compound & symmetry & case & theory & remark & result \\
\hline
trigonal Cl2 Si1 Tb2 & #164 & point defect Va$_\text{Cl}$, in the growth environment that most promotes this defect & r²SCAN+rVV10 with HSE06 band edges & - & formation energy with Fermi level at valence band top (charge +1) 0.81 eV; formation energy with Fermi level at valence band top (charge 0) 0.99 eV \\
tetragonal In5 La1 Zn1(001) surface & #123 & terminated by half a layer of Zn over 2 In & r2SCAN meta-GGA & - & work function 4.16 eV \\
ZrSnS3 & Pnma & S vacancy, site 4c at 0.27 0.25 0.22 & DD-RSH-CAM & further charges may be stable & transition level above valence band (+2/+1) 1.01 eV; transition level below conduction band (+2/+1) 0.64 eV; transition level above valence band (+1/0) 1.15 eV; transition level below conduction band (+1/0) 0.49 eV \\
HgCd2O3 & R-3m & (01-12) surface, ending in Cd over O & r2SCAN meta-GGA & - & outer atoms move out from slab middle (Cd) -0.50 Å \\